Computed values

compound; space group; system; theory; result
YAg2B2C; I4/mmm; -; LAK; theoretical bandgap energy 0.00 eV
Si5 Sn1; No. 36; -; LDA; ΔE_f 0.19 eV atom⁻¹
ordered Sn₀.₃₁₂₅Ge₀.₆₈₇₅; No. 6; under biaxial strain of +1.6% in the (001) plane; r²SCAN; volume per atom 27.3 Å³ per atom
Al1 Bi1 O6 Sr2; No. 225; at 6 GPa; r²SCAN; "unit-cell edge length a 7.860 Å; ρ_calc 6.937 g/cm³; average nearest-neighbour interatomic distance 2.078 Å"